Calculated properties

SbRh3 (space group Pm-3m) by PBEsol → density of states within about 0.2 eV of the Fermi level 0.622 states/eV per atom, mean Fermi velocity 3.100 10⁵ m/s
AlMn (space group Pm3̄m), biaxially strained by +1.6% in the (110) plane by M06-SX → density of states within about 0.2 eV of the Fermi level 0.213 states/eV per atom, spin polarisation near the Fermi level -47.15 %, largest spin moment on one atom 3.859 μB; vs experiment: unstrained AlMn (τ, P4/mmm): ordered moment = 1.94 μB (for Mn)
Nb₆PtV (space group Pm3̄) by LAK → density of states within about 0.2 eV of the Fermi level 1.178 states/eV per atom
Ta5Zn (space group P-62m) by OFR2 → density of states within about 0.2 eV of the Fermi level 1.323 states/eV per atom